First-principles data

Calculations on a wurtzite ZnO(0001) capacitor with short-circuited Ir(111) electrodes (8 cation planes thick, fcc Ir strained to fit the film, abrupt single-domain model, at the interface that the polarization points toward) with r2SCAN+rVV10 (remark: not checked against measurements) yield a surface density of contacts between the film's Zn and the electrode's Ir of 25.9 per nm², a shortest contact distance between film Zn and electrode Ir atoms of 2.57 Å and a mean contact distance between the film's zinc and the electrode's iridium atoms of 2.75 Å.